Simulation summary

Q: What does r2SCAN+rVV10 give for Si(111) slab with Cl surface coverage of 5.2 atoms per square nanometre, built from the bare (2×2) surface with adatoms and rest atoms (A = 1.53 nm² per surface cell) (remark: a rebuilt layer, which a real surface needn't reach)?
A: The Q_Bader (mean, before modification) of surface Si that ends up bonded to 1 added Cl is 0.02 e, the final-state mean Bader charge of surface silicon bonded to 1 added Cl is 0.70 e, the d_bb(Si–Si), mean over intact back bonds, before modification, surface Si bonded to 1 added Cl is 2.389 Å and the post-modification average Si–Si back-bond distance (unbroken bonds) at surface Si sites with 1 added Cl is 2.371 Å.

Q: What does r2SCAN+rVV10 give for partially Cl-substituted Ge(110):H (one H per top Ge atom, 2.2 H nm⁻² exchanged for Cl) (A = 1.36 nm² per surface cell)?
A: The Q_Bader (mean, before modification) of surface Ge that ends up bonded to 1 added Cl is 0.31 e, the final-state mean Bader charge of surface germanium bonded to 1 added Cl is 0.45 e, the d_bb(Ge–Ge), mean over intact back bonds, before modification, surface Ge bonded to 1 added Cl is 2.433 Å and the post-modification average Ge–Ge back-bond distance (unbroken bonds) at surface Ge sites with 1 added Cl is 2.435 Å.